Calculated properties

| Formula | Symmetry | Case | Theory | Result |
|---|---|---|---|---|
| Tl6VNbO8 | Amm2 | (001) biaxial strain, ε = +1.6% | DFT (PBE) | longest distance from Tl to its first shell of neighbours 2.969 Å; strain normal to the (001) plane -1.918 % |
| TlGaSeTe | Fmmm | +2% [100] uniaxial strain | DFT (PBE) | longest distance from Tl to its first shell of neighbours 3.595 Å; mean transverse strain -0.456 % |
| TlCu2TaS4 | Ama2 | (001) biaxial strain, ε = -2.4% | DFT (PBEsol) | longest distance from Tl to its first shell of neighbours 3.165 Å; strain normal to the (001) plane 0.658 % |
| LiTl2Bi3Se6 | C2/m | (010) biaxial strain, ε = +0.75% | DFT (PBE) | longest distance from Tl to its first shell of neighbours 3.268 Å; strain normal to the (010) plane -0.455 % |